Calculated properties

[DFT-PBE] L10 NiFe (101) (space group #123), 8.2-Å-thick slab: net magnetic moment μ = 1.69 μB per atom
[hybrid DFT (HSE06)] orthorhombic CrNbSe4 (space group #31), 2D form, 2-layer slab: net magnetic moment μ = 0.48 μB per atom